Computed values

HfN₆Zr₅ (P6̄m2) / DFT-PBEsol / volume per atom 12 Å3/atom
BrCo₂P (P6̄m2), -1.5% biaxial strain in (0001), no Poisson relaxation / DFT-PBEsol (remark: doubtful) / mean density of states in a window of roughly ±0.2 eV centred on E_F 0.448 states/eV per atom